formula & case & functional & remark & result \\
\hline
hydroxylated monoclinic HfO2(-111), with 2.3 terminal OH and 2.3 bridging OH per nm² & (cyclopentadienyl)tris(dimethylamido)hafnium adsorbed, 1.31 nm² cell & transition-state theory on r2SCAN+rVV10 & not checked against measurements & Arrhenius activation energy of molecular desorption (250 °C) 1.32 eV; log10 of the prefactor of molecular desorption in s⁻¹ (250 °C) 22.0; log10 of the rate constant of molecular desorption in s⁻¹ (150 °C) 6.2; log10 of the rate constant of molecular desorption in s⁻¹ (250 °C) 9.3; log10 of the rate constant of molecular desorption in s⁻¹ (350 °C) 11.3; log10 of the rate constant of molecular desorption in s⁻¹ (450 °C) 12.8 \\
bare TiN(100) & reaction PC4H10O3* → C4H8 + PH2O3* at a full inhibitor layer of butylphosphonic acid (bound by BuPO3H2 → PC4H10O3* + ½ H2; 5.6 per nm²), 1.78 nm² cell & transition-state theory on r2SCAN+rVV10 & this method missed its lab check on layers' densities and losses; faster ways of decomposing weren't searched; other bonds change too; the products may lie far above their lowest places; the saddle may be that of another motion; with estimated vibrations & log10 of the net rate per site in s⁻¹, ignoring competing reactions (150 °C) -40.6; log10 of the net rate per site in s⁻¹, ignoring competing reactions (250 °C) -30.3; log10 of the net rate per site in s⁻¹, ignoring competing reactions (350 °C) -23.3; log10 of the net rate per site in s⁻¹, ignoring competing reactions (450 °C) -18.2 \\
bare W(110) & reaction [C4H9S]* + ZrCp(NMe2)3 → NMe2* + [C4H9S]Zr(C5H5)(NMe2)2 (ZrCp(NMe2)3 = (cyclopentadienyl)tris(dimethylamido)zirconium) at a full inhibitor layer of butanethiol (bound by BuSH → C4H9S* + ½ H2; 6.1 per nm²), 1.48 nm² cell & optB88-vdW//r2SCAN+rVV10 & not checked against measurements; an inhibitor lifts off the surface, over an unknown barrier; from a constrained structure, not a true saddle & transition-state energy (relative to the separated reactants) 8.00 eV; activation barrier (from the adsorbed state) 8.69 eV \\